First-principles data

InP (F-43m) at 6.25% Bi occupancy of the P site (1.2×10²¹ Bi atoms per cm³), periodic array of neutral dopants, at the undoped r2SCAN+rVV10 lattice, no spin-orbit coupling | HSE06 on r2SCAN geometries (remark: not checked against measurements) | ratio of free-carrier concentration in the host bands to dopant concentration: 0.00 | calculated host Eg without dopants: 1.389 eV | calculated HOMO–LUMO gap of the doped supercell over the sampled k-points: 1.208 eV
decomposition of the NH adsorbate to H and N adatoms on mixed Al/Rh-terminated RhAl(110) | r2SCAN+rVV10//rev-vdW-DF2 (remark: not checked against measurements) | ΔE_rxn (species adsorbed separately): 0.62 eV
(211) twin boundary in rutile TiO2 | DFT (PBEsol) (remark: not checked against measurements; may depend on the cell's size) | EGB: 0.601 J m-2
reaction 2 Co(CO)4(g) + 1/2 Si2Cl6(g) + 3/2 H2(g) → Co2Si(s) + 8 CO(g) + 3 HCl(g) | RPBE//rev-vdW-DF2 (remark: this method missed its lab check, putting depositions too far uphill) | reaction energy without zero-point or thermal corrections: 5.20 eV | reaction free energy at 200 °C with each gas at 1 bar: 0.34 eV | reaction free energy at 300 °C with each gas at 1 bar: -0.60 eV | reaction free energy at 400 °C with each gas at 1 bar: -1.51 eV
clean TiN(100), bis(ethylcyclopentadienyl)ruthenium adsorbed on a full inhibitor layer of hexafluoroacetylacetone (enol) (bound by Hhfac → C5HO2F6* + ½ H2; 2.8 per nm²), 1.78 nm² cell, gas at 10 Pa | transition-state theory on rev-vdW-DF2//r2SCAN+rVV10 (remark: not checked against measurements; its electronic state is in doubt; with estimated vibrations) | log10 of the equilibrium fractional coverage by the intact molecule at 250 °C, ignoring reactions: -10.3
H-terminated Si(111) (one H per surface Si atom), etch step (*Si)SiH(OH)2 + HCl(g) → *SiH + SiHCl(OH)2(g) (HCl breaking the last Si-Si back bond), 1.15 nm² cell | r2SCAN+rVV10 | vibrational zero-point correction to ΔE‡ with respect to the pre-reaction adsorption complex: -0.04 eV | ZPE correction to the transition-state energy relative to the separated reactants: 0.01 eV | zero-point energy correction to the adsorption energy prior to reaction: 0.05 eV | zero-point energy correction to the reaction energy from separated reactants to separated products: 0.04 eV
the aqueous reaction HF + Si(OSiH3)4 → SiF(OSiH3)3 + SiH3(OH), undissociated molecules at 1 mol/L in pure water, no explicit solvent | r2SCAN-D4/SMD//B3LYP-D4 (remark: checked against only a few measurements; the continuum hydrates HF too weakly) | free energy of reaction ΔGr (T = 25 °C): -27.3 kJ/mol
4H-SiC, oxygen at the carbon position neighboring oxygen in an interstitial position, 4H polytype, charge +1, spin 1/2, on the hexagonal site of C, about Cs symmetry, nucleus: Si with 4 C at 1.88 to 1.90 Å, 3.05 Å from the atom with the most spin, mean of 2 alike | PBEsol on HSE06 geometries (remark: this charge is never the stable one) | net spin within the atom's Voronoi cell: 0.010 electrons
a-InGaO (In:Ga = 1:1), In atom (bonded to 6 O; 3.89 Å from the defect) at an O vacancy (charge 0; the missing O was bonded to 3 In and 1 Ga; nearest metals Ga at 1.8 Å, In at 1.8 Å, In at 2.2 Å, In at 2.5 Å and Ga at 3.3 Å) | LAK on r2SCAN geometries (remark: such values missed their lab check, which had only other elements; a learned potential made the glass) | C_Q (e²qQ/h) of ¹¹⁵In: -181 MHz
YAuAl in Pnma, orthorhombic, r2SCAN structure, axes b < a < c | LAK | specific Sharvin conductance, (111) plane: 0.476 ×10¹⁵ S/m²
single interstitial Cu atom in a-W50Si20N30, relaxed from the largest voids, mean over sites | RPBE on r2SCAN geometries (remark: not checked against measurements; a learned potential made the glass; the glass settled further at some sites) | incorporation energy with respect to bulk Cu: 0.80 eV
the Σ21 (4-21)[11-2] symmetric tilt grain boundary in fluorite NiSi2 | DFT (PBEsol) (remark: not checked against measurements) | EGB: 0.990 J m-2